{"compound": "baddeleyite-type hafnium(IV) oxide", "system": "Tc substituting for Hf, net spin 0 μB at charge -3 and 1 μB at charge -4, in a metastable form at charge -3", "method": "hybrid DFT (HSE06)", "remark": "one charge is never the lowest (negative U); a lower electronic state was found; such energies were too low in their lab check", "vertical optical emission energy, conduction band to defect, charge -3 before capture [eV]": 0.70, "vertical electron photoionization energy of the defect in charge state -4 [eV]": 2.77}